[HISS] monoclinic hafnium oxide, Nb_Hf, net spin 1 μB at charge 0 and 2 μB at charge -1 (remark: such values missed their lab check): vertical emission energy if radiative (electron capture at charge 0) = 0.53 eV, vertical photoionization energy (electron release from charge -1) = 2.55 eV